Calculated properties

At the DFT (r2SCAN) level, N6Y5Zr [P6_3/mmc] shows a crystal density of 6.06 g/cm^3, a formation energy with respect to competing phases of 56 meV atom⁻¹, a cohesive energy of 6.50 eV per atom and a density of states at the Fermi energy of 0.10 per eV per atom. According to r2SCAN+rVV10, Pt14Te13 [R3] has a crystal density of 11.50 g/cm^3, a cohesive energy of 4.67 eV per atom and a density of states at the Fermi energy of 0.47 per eV per atom. At the r2SCAN+rVV10 level, ordered In0.875Al0.125As [P3m1] shows a crystal density of 5.42 g/cm^3, a formation energy with respect to competing phases of 12 meV atom⁻¹ and a cohesive energy of 3.30 eV per atom. According to DFT (r2SCAN), Al6F27RbSi2 [P6_3/mmc] has a crystal density of 2.51 g/cm^3, a formation energy with respect to competing phases of 33 meV atom⁻¹ and a cohesive energy of 5.22 eV per atom. At the r2SCAN+U+rVV10 level, Fe2O(NO3)4 [C2/c] shows a crystal density of 2.62 g/cm^3 and a formation energy with respect to competing phases of 39 meV atom⁻¹. At the r2SCAN+rVV10 level, Cu3Te4V [P-42m] shows a crystal density of 6.36 g/cm^3, a formation energy with respect to competing phases of 58 meV atom⁻¹ and a cohesive energy of 3.64 eV per atom. At the DFT (r2SCAN) level, Sr2Bi [I4/mmm] shows a crystal density of 5.38 g/cm^3, a formation energy with respect to competing phases of 24 meV atom⁻¹, a cohesive energy of 2.90 eV per atom and a density of states at the Fermi energy of 0.30 per eV per atom. In the lab, Sr2Bi (I4/mmm) shows a density of 5.75 g/cm³ (La2Sb type, X-ray diffraction). At the r2SCAN+rVV10 level, BPS3 [R-3] shows a crystal density of 2.40 g/cm^3, a formation energy with respect to competing phases of -25 meV atom⁻¹ and a cohesive energy of 4.20 eV per atom.